An O atom (neighbours Ga at 1.94 Å (which has 5 O), In at 2.08 Å (6 O), Zn at 2.12 Å (5 O), In at 2.39 Å (6 O); 2.18 Å from the defect) at an O vacancy (charge +2; the missing O was bonded to 1 In and 3 Zn; nearest metals Zn at 2.0 Å, Zn at 2.1 Å, In at 2.3 Å, Zn at 2.6 Å and In at 3.2 Å) in amorphous InGaZnO4 (1 eV broadening, energy scale calibrated to ZnO's measured peak) was studied in r2SCAN with a full core hole (remark: not checked against measurements; a learned potential made the glass), where its σ<sub>peak</sub> (O K-edge absorption, 1st of 3 peaks) equals 1.14 Mb, its cross section at the 2nd of 3 maxima in the O K-edge NEXAFS equals 0.55 Mb and its photoabsorption cross-section σ at the 3rd of 3 O K-edge peaks equals 0.66 Mb.